When Cu at the (11-24)[1-100] symmetric tilt grain boundary of hcp Ru (on a Ru site at a distance of 2.6 Å from the grain boundary plane, 1 solute atom per 0.65 nm² of boundary) is calculated with r²SCAN (remark: this method missed its lab check), the segregation energy from a substitutional site in bulk Ru (negative if bound) is -0.05 eV.